DFT results

Task: estimate the GGA-PBEsol result for a Co_W center (6-fold site) in W2As3 in C2/m (1/12 substitution).
Answer: electronic DOS in a window of about ±0.4 eV centered on the Fermi energy 0.416 states/eV per atom